Computed values

According to r2SCAN meta-GGA, one impact of a neutral 50 eV Ar atom on clean Si(100)-p(2×2) asymmetric-dimer surface after addition of 13.5 F/nm² (incident along the normal, aimed at a point 0.1 Å from the middle of the widest gap between the top atoms, on a line that passes 1.44 Å from F 0.5 Å below the top and 0.89 Å from Si 3.5 Å below the top, slab at 0 K, at the moment of the greatest force on the projectile) (remark: not checked against measurements; one trajectory, not a mean) has an E_pot relative to the resting slab plus the isolated projectile of 24.05 eV.